willemite-II Si3N4 (I-43d), Ga substituting for Si, 1 in 12
functional: MS2
net spin magnetic moment per cell: 1 μ_B
largest single-site spin moment (m_max): 0.079 μ_B

Se6 Sn2 Ti1, iodine replacing selenium (next to 3 Sn) in a sheet, substituted fraction x = 1/18
functional: DFT-PBEsol
lattice parameter a: 3.687 angstrom
lattice parameter b: 19.86 angstrom
thickness between the outermost atoms: 3.638 angstrom
avg. dopant–NN distance (3 neighbors): 3.115 angstrom
ΔA_atom/A_atom: 1.627 %

1T-titanium ditelluride, atomically thin sheet, 1 ML
functional: DFT (LDA)
energy of cleavage: 0.44 J/m²

ferroelectric LiTaO3 (R3c), (11-20) surface, 5.1 Å film
functional: DFT-PBE
remark: doubtful: it includes the strain energy of another functional's geometry
γ_surf: 1.01 J/m²